Computed values

Calculations on chalcopyrite magnesium germanium arsenide with r2SCAN+rVV10 with independent particles and HSE06's gap yield a difference in optical absorption threshold between polarizations of 0.22 eV, an independent-particle electronic dielectric constant of 9.78, a theoretical maximum solar cell efficiency for a film 500 nm thick of 25.5 % and an α(589 nm) of 3.85 per μm.
Calculations on GaSiO3 [P1] (gap: HSE06, wavelength: 248, thickness: 500) with r2SCAN with independent particles and HSE06's gap yield a difference in optical absorption threshold between polarizations of 0.92 eV, an α(248 nm) of 14.43 per μm, a theoretical maximum solar cell efficiency for a film 500 nm thick of 0.0 %, an independent-particle electronic dielectric constant of 2.98 and an Abbe number Vd of 32.3.
With r2SCAN with independent particles and HSE06's gap, we obtain for GaAl4Sb5 [Imm2, #44] a difference in optical absorption threshold between polarizations of 0.01 eV, an independent-particle electronic dielectric constant of 10.49, a theoretical maximum solar cell efficiency for a film 500 nm thick of 20.8 % and an α(589 nm) of 2.68 per μm.
With r2SCAN with independent particles and G0W0's gap, we obtain for InGa3N4 [Pmn2_1, #31] a difference in optical absorption threshold between polarizations of 0.06 eV, an independent-particle electronic dielectric constant of 5.26, a theoretical maximum solar cell efficiency for a film 500 nm thick of 11.3 % and an α(589 nm) of 0.00 per μm.